1. Co4Ga (I4/m): DFT (r2SCAN) magnetic moment per atom 1.34 Bohr magnetons per atom
2. Ag5 F5 O1 (No. 12): DFT (r2SCAN) magnetic moment per atom 0.00 Bohr magnetons per atom
3. Rb3(O2)2F (Immm): DFT (r2SCAN) magnetic moment per atom 0.25 Bohr magnetons per atom
4. Br1 Cu3 F4 (No. 15): DFT (r2SCAN) magnetic moment per atom 0.25 Bohr magnetons per atom
5. Mg1 Sn1 Y1 (No. 62): DFT (r2SCAN) magnetic moment per atom 0.19 Bohr magnetons per atom
6. Ag1 Cu2 O10 S2 (No. 12): DFT (r2SCAN) magnetic moment per atom 0.07 Bohr magnetons per atom
7. Co5 Ti6 (No. 65): DFT (r2SCAN) magnetic moment per atom 0.22 Bohr magnetons per atom
8. Gd2S3 (Pnma): DFT (r2SCAN) magnetic moment per atom 0.00 Bohr magnetons per atom
9. Co4 Ga11 Mn9 (No. 8): DFT (r2SCAN) magnetic moment per atom 0.00 Bohr magnetons per atom
10. Ba2NiPt4Ge3 (P-4m2): DFT (r2SCAN) magnetic moment per atom 0.00 Bohr magnetons per atom
11. Cu8 O17 Sr8 (No. 12): DFT (r2SCAN) magnetic moment per atom 0.01 Bohr magnetons per atom
12. LiMgPdSn-type VFeCoAl: DFT (r2SCAN) magnetic moment per atom 0.00 Bohr magnetons per atom
13. Ga3 La2 Mg1 (No. 69): DFT (r2SCAN) magnetic moment per atom 0.05 Bohr magnetons per atom
14. Ce2 N6 Pa1 Sr3 (No. 12): DFT (r2SCAN) magnetic moment per atom 0.08 Bohr magnetons per atom
15. Tl4VCl7 (C2/m): r²SCAN+U+rVV10 magnetic moment per atom 0.00 Bohr magnetons per atom
16. Li3 O6 Tc2 (No. 12): DFT (r2SCAN) magnetic moment per atom 0.00 Bohr magnetons per atom